a vacancy on the Si site near the SiO2-on-4H-SiC(1-100) interface (1.1 Å into 4H-SiC from interface 2, site bonded to 3 C + 1 O) was studied in HSE06 hybrid DFT (remark: one site in one model; a metastable level; the defect moves or rebonds away from this site; includes a wider rearrangement of the stack; its rebonding leaves an atom further out short of a bond; a broken-symmetry spin state; this method missed its lab check; includes rebonding), where its vertical level above valence band of 4H-SiC (charge 0 to -1) equals 2.99 eV, its relaxation energy after the vertical transition (charge 0 to -1) equals 0.45 eV, its vertical level above valence band of 4H-SiC (charge -1 to 0) equals 1.16 eV, its relaxation energy after the vertical transition (charge -1 to 0) equals 1.38 eV and its mass-weighted displacement ΔQ between the charge states (0/-1) equals 16.0 amu^½ Å.